First-principles data

amorphous SiO2 with 4.1 OH per nm², surface O atom (bonded to Si, and to Si of the adsorbate; 0.4 Å below the adsorbate-free surface's top heavy atom) beside the adsorbed product of the step O-H* + SiH2(NEt2)2 → O-SiH2(NEt2)* + HNEt2, coverage 0.69 per nm² / HSE06 ΔSCF on r2SCAN+rVV10 geometries (remark: its lab check passed, but had no case like this; one small patch, and a learned potential made the glass; the surface is metastable, as it has a lower form; the product may have lower forms) / oxygen 1s ionisation energy referred to the adsorbate-free surface's vacuum level after calibration against a single measured line: 538.08 eV / O 1s BE shift from the substrate signal: -0.09 eV
hydroxylated monoclinic HfO2(-111), with 2.3 terminal OH and 2.3 bridging OH per nm², surface O atom (bonded to Hf, and to Si of the adsorbate; accepting an H bond from O; level with the adsorbate-free surface's top heavy atom) beside the adsorbed product of the step O-H* + SiMe3Cl → O-SiMe3* + HCl, coverage 0.76 per nm² / HSE06 ΔSCF on r2SCAN+rVV10 geometries (remark: its lab check passed, but had no case like this; the product may have lower forms) / oxygen 1s ionisation energy referred to the adsorbate-free surface's vacuum level after calibration against a single measured line: 535.14 eV / O 1s BE shift from the substrate signal: -0.06 eV
hydroxylated bixbyite Y2O3(111), with 3.1 bridging OH per nm², surface O atom (bonded to 4 Y; 1.8 Å below the surface's top heavy atom; one of 12 alike) / PBEsol ΔSCF on r2SCAN+rVV10 geometries (remark: its lab check passed, but had no case like this) / oxygen 1s ionisation energy referred to the vacuum level and calibrated against one measured line: 533.05 eV / O 1s BE shift from the substrate signal: -0.10 eV
clean (10-10)-oriented GaN surface, O atom (bonded to C, and to Ga of the surface) of intact adsorbed acetic acid, surface concentration Γ = 1.01 nm⁻² / r2SCAN ΔSCF on r2SCAN+rVV10 geometries (remark: its lab check passed, but had no case like this; at best metastable, as a reacted form is lower) / oxygen 1s ionisation energy referred to the adsorbate-free surface's vacuum level after calibration against a single measured line: 535.19 eV
amorphous HfO2 between Ru(0001) electrodes, O atom (bonded to 2 Hf at 2.04 to 2.25 Å and 2 Ru at 2.17 to 2.21 Å; 1.7 Å into the amorphous HfO2 from the electrode's outer plane) in a stack / LAK ΔSCF on r2SCAN geometries (remark: atoms' shifts narrowly missed their lab check; one small model of the interface; the stack has a lower, rebuilt form; the oxide's binding energies are probably too high) / Fermi-level-referenced O 1s binding energy (calibrated with one measured line): 530.09 eV
bare monoclinic ZrO2(-111), surface O atom (bonded to O and 3 Zr; 2.4 Å below the adsorbate-free surface's top heavy atom) beside reacted XeF2 (split into Xe (on Zr) and 2 × F (on Zr)), coverage 0.75 per nm² / r2SCAN ΔSCF on r2SCAN+rVV10 geometries (remark: its lab check passed, but had no case like this; other products may be lower) / oxygen 1s ionisation energy referred to the adsorbate-free surface's vacuum level after calibration against a single measured line: 537.13 eV / O 1s BE shift from the substrate signal: 1.98 eV / initial-state O 1s chemical shift referenced to the substrate signal: 1.71 eV / final-state relaxation term in BE(O 1s) − BE(substrate O 1s): 0.27 eV
Ir(111), with a quarter layer of O in fcc hollows (2×2), surface O atom (bonded to 3 Ir, and to Al of the adsorbate; 0.1 Å above the adsorbate-free surface's top heavy atom) beside intact adsorbed AlCl3, coverage 0.98 per nm² / PBEsol ΔSCF on r2SCAN+rVV10 geometries (remark: its lab check passed, but had no case like this) / O 1s XPS peak position on a Fermi-referenced binding-energy scale calibrated with one measured line: 530.85 eV
OH-terminated amorphous InGaZnO4 (6.9 OH nm⁻²), surface O atom (bonded to Zn and Ga, and to Si of the adsorbate; 0.4 Å below the adsorbate-free surface's top heavy atom) beside reacted SiH(NMe2)3 (split into C6H18N3Si (on O) and H (on Ga)), surface concentration Γ = 0.86 nm⁻² / HSE06 ΔSCF on r2SCAN+rVV10 geometries (remark: its lab check passed, but had no case like this; one small patch, and a learned potential made the glass; the surface is metastable, as it has a lower form; other products may be lower) / oxygen 1s ionisation energy referred to the adsorbate-free surface's vacuum level after calibration against a single measured line: 535.99 eV / O 1s BE shift from the substrate signal: 1.45 eV
amorphous Al2O3 with 7.2 OH per nm², surface O atom (bonded to 3 Al, and to Hf of the adsorbate; 1.7 Å below the adsorbate-free surface's top heavy atom) beside intact adsorbed HfI4, coverage 0.90 per nm² / HSE06 ΔSCF on r2SCAN+rVV10 geometries (remark: its lab check passed, but had no case like this; one small patch, and a learned potential made the glass; the surface is metastable, as it has a lower form; a bond of the surface opens) / oxygen 1s ionisation energy referred to the adsorbate-free surface's vacuum level after calibration against a single measured line: 535.88 eV / O 1s BE shift from the substrate signal: -0.11 eV
Si(100)-(2×1), with one H on each dimer atom, O atom (in C8H11O2Si; bonded to C and Si; one of 2 alike) of the adsorbed product of the step Si-H* + SiPh(OMe)3 → Si-SiPh(OMe)2* + MeOH, coverage 0.85 per nm² / PBEsol ΔSCF on r2SCAN+rVV10 geometries (remark: its lab check passed, but had no case like this; the product may have lower forms) / oxygen 1s ionisation energy referred to the adsorbate-free surface's vacuum level after calibration against a single measured line: 536.82 eV
Mo(110)-(2×1) with 0.5 ML of O in threefold hollow sites, O atom (in CH3O3S; bonded to S; accepting an H bond from O) of reacted MeSO3H (split into CH3O3S (on Mo) and H (on O)), surface concentration Γ = 0.89 nm⁻² / PBEsol ΔSCF on r2SCAN+rVV10 geometries (remark: its lab check passed, but had no case like this; other products may be lower) / O 1s XPS peak position on a Fermi-referenced binding-energy scale calibrated with one measured line: 532.50 eV
TaN(001)/a-HfO2/TaN(001) MIM structure with 4.8 added oxygen atoms per nm², O atom (bonded to 1 Ta at 1.88 Å and 1 Hf at 2.04 Å with an angle of 109°; 1.8 Å into the amorphous HfO2 from the electrode's outer plane) in a stack / LAK ΔSCF on r2SCAN geometries (remark: atoms' shifts narrowly missed their lab check; one small model of the interface; the stack has a lower, rebuilt form; the oxide's binding energies are probably too high) / Fermi-level-referenced O 1s binding energy (calibrated with one measured line): 529.98 eV
TiN(111) slab capped by a complete O plane in place of the next N plane, with one O–H bond per three capping O atoms, surface O atom (bonded to 3 Ti, and to Mo of the adsorbate; 0.1 Å above the adsorbate-free surface's top heavy atom) beside reacted Mo(NMe2)4 (turned into C8H27MoN4 (with H3 from the slab, on O)), surface concentration Γ = 1.08 nm⁻² / RPBE ΔSCF on r2SCAN+rVV10 geometries (remark: its lab check passed, but had no case like this; an idealized termination; other products may be lower) / O 1s XPS peak position on a Fermi-referenced binding-energy scale calibrated with one measured line: 530.58 eV
hydroxylated anatase TiO2(001), with 4.7 terminal OH per nm², O atom (in C2F3O2; bonded to C; accepting an H bond from O) of the adsorbed product of the step OH* + CF3COOH → O2CCF3* + H2O, coverage 0.78 per nm² / PBEsol ΔSCF on r2SCAN+rVV10 geometries (remark: its lab check passed, but had no case like this; the real surface's full reconstruction is left out; the product may have lower forms) / oxygen 1s ionisation energy referred to the adsorbate-free surface's vacuum level after calibration against a single measured line: 537.61 eV / O 1s BE shift from the substrate signal: 1.93 eV
fluorinated β-Ga2O3(010), with 2.9 terminal F and 8.7 bridging F per nm² / PBEsol ΔSCF on r2SCAN+rVV10 geometries (remark: its lab check passed, but had no case like this; the surface is metastable, as it has a lower form) / O 1s binding energy (interior line, about 5 Å deep, referenced to the vacuum level, calibrated to one measured line): 537.90 eV
clean (110) surface of tungsten, O atom (bonded to 3 W of the surface) of reacted MoOCl4 (split into Cl2Mo (on W), O (on W) and 2 × Cl (on W)), surface concentration Γ = 0.88 nm⁻² / RPBE ΔSCF on r2SCAN+rVV10 geometries (remark: its lab check passed, but had no case like this; other products may be lower) / O 1s XPS peak position on a Fermi-referenced binding-energy scale calibrated with one measured line: 530.61 eV
Ge(100)-(2×1), with one OH and one H on each dimer, and every OH on the same side of the row, surface O atom (bonded to H and Ge, and to Si of the adsorbate; donating an H bond to Cl; level with the adsorbate-free surface's top heavy atom) beside reacted SiMe3Cl (split into C3H9Si (on O) and Cl (with no bond to the surface)), coverage 0.78 per nm² / HSE06 ΔSCF on r2SCAN+rVV10 geometries (remark: its lab check passed, but had no case like this; other products may be lower) / oxygen 1s ionisation energy referred to the adsorbate-free surface's vacuum level after calibration against a single measured line: 537.11 eV
clean (010)-oriented NiSi surface (Pnma convention, b shorter than a and c), O atom (bonded to 2 Si of the surface) of reacted RuO4 (split into O3Ru (on Ni and Si) and O (on Si)), surface concentration Γ = 0.89 nm⁻² / PBEsol ΔSCF on r2SCAN+rVV10 geometries (remark: its lab check passed, but had no case like this; the thin slab distorts; the surface is metastable, as it has a lower form; other products may be lower) / O 1s XPS peak position on a Fermi-referenced binding-energy scale calibrated with one measured line: 530.70 eV
clean (110)-oriented InP surface, O atom (bonded to H and C) of intact adsorbed acetic acid, surface concentration Γ = 0.68 nm⁻² / r2SCAN ΔSCF on r2SCAN+rVV10 geometries (remark: its lab check passed, but had no case like this; less sure, as electrons probably drifted into a level that the hole pulls down) / oxygen 1s ionisation energy referred to the adsorbate-free surface's vacuum level after calibration against a single measured line: 538.78 eV
clean (0001) surface of ruthenium, O atom (bonded to C and Si, and to Ru of the surface) of intact adsorbed SiMe3(OMe), surface concentration Γ = 0.99 nm⁻² / RPBE ΔSCF on r2SCAN+rVV10 geometries (remark: its lab check passed, but had no case like this) / O 1s XPS peak position on a Fermi-referenced binding-energy scale calibrated with one measured line: 532.48 eV
gaseous acetic acid (AcOH), O atom (bonded to C), gas phase, single molecule / r2SCAN ΔSCF on r2SCAN+rVV10 geometries / oxygen 1s ionisation energy referred to the vacuum level and calibrated against one measured line: 538.19 eV / XPS chemical shift of O 1s vs. O bonded to 2 H in H2O(g): -1.71 eV / initial-state term of ΔE_B(O 1s) relative to O attached to 2 H in H2O gas: -0.32 eV / final-state contribution to the O 1s core-level shift relative to O bonded to 2 H in gas-phase H2O: -1.39 eV
clean C54-TiSi2(001), O atom (bonded to H and C, and to Ti of the surface) of intact adsorbed acetylacetone (enol), surface concentration Γ = 0.64 nm⁻² / PBEsol ΔSCF on r2SCAN+rVV10 geometries (remark: its lab check passed, but had no case like this; the thin slab distorts; the surface is metastable, as it has a lower form) / O 1s XPS peak position on a Fermi-referenced binding-energy scale calibrated with one measured line: 533.29 eV
unfunctionalized (0001) face of hexagonal La2O3, surface O atom (bonded to 6 La; 2.1 Å below the surface's top heavy atom; one of 9 alike) / HSE06 ΔSCF on r2SCAN+rVV10 geometries (remark: its lab check passed, but had no case like this; a little less sure, as it converged slowly) / oxygen 1s ionisation energy referred to the vacuum level and calibrated against one measured line: 532.84 eV
gaseous trimethoxyborane (B(OMe)3), O atom (bonded to B and C; one of 3 alike), gas phase, single molecule / r2SCAN ΔSCF on r2SCAN+rVV10 geometries / oxygen 1s ionisation energy referred to the vacuum level and calibrated against one measured line: 538.34 eV / XPS chemical shift of O 1s vs. O bonded to 2 H in H2O(g): -1.56 eV / initial-state term of ΔE_B(O 1s) relative to O attached to 2 H in H2O gas: -0.07 eV / final-state contribution to the O 1s core-level shift relative to O bonded to 2 H in gas-phase H2O: -1.49 eV